DFT results

[r²SCAN+rVV10] a shorted capacitor of wurtzite GaN (0001) between Pd(111) electrodes, 8 cation planes thick, fcc Pd strained to fit the film, abrupt single-domain model, at the interface that the polarization points away from (remark: not checked against measurements): surface density of contacts between the film's N and the electrode's Pd = 11.4 per nm², shortest contact distance between film N and electrode Pd atoms = 2.11 Å, average length of interfacial contacts between N atoms of the film and Pd atoms of the electrode = 2.11 Å, surface density of contacts between the film's Ga and the electrode's Pd = 26.6 per nm², shortest contact distance between film Ga and electrode Pd atoms = 2.70 Å, average length of interfacial contacts between Ga atoms of the film and Pd atoms of the electrode = 3.00 Å